Computed values

With optB88-vdW//r2SCAN+rVV10, we obtain for the reaction [C6H6N]* + LaCp3 → C5H5* + [C6H6N]La(C5H5)2 (LaCp3 = tris(cyclopentadienyl)lanthanum) at a full inhibitor layer of aniline (bound by aniline + OH* → C6H6N* + H2O; 4.2 per nm²) on amorphous HfO2 with 6.7 OH per nm² (1.19 nm² cell) (remark: not checked against measurements; one patch of a glass that a learned potential made) an energy of the adsorbed products relative to the separated reactants of 0.17 eV and a reaction energy including product desorption, relative to the separated reactants of 1.86 eV.